Calculated properties

When Si<sub>5</sub>C<sub>2</sub>Ge<sub>3</sub> [#119] is calculated with MACE-MPA-0 (machine-learned potential) (remark: doubtful: it relaxed to a cell whose proportions differ from the given one's by over 8%), the Voigt–Reuss–Hill shear modulus is 35.28 GPa, the Hill-averaged Young's modulus is 93.99 GPa, the second-order elastic constant C<sub>11</sub> is 116.7 GPa, the second-order elastic constant C<sub>12</sub> is 64.28 GPa, the second-order elastic constant C<sub>13</sub> is 87.00 GPa and the second-order elastic constant C<sub>33</sub> is 155.6 GPa. When Al3InSb4 [P-43m] is calculated with GGA-PBE, the Voigt–Reuss–Hill shear modulus is 26.36 GPa, the Hill-averaged Young's modulus is 66.47 GPa, the InSb–AlSb mixing energy (F-43m endmembers as reference) is 9.047 meV atom⁻¹, the Hill-averaged Poisson ratio is 0.261, the Vickers hardness H<sub>V</sub> from an empirical formula is 3.980 GPa and the longitudinal wave velocity of the polycrystalline aggregate is 4.258 km/s.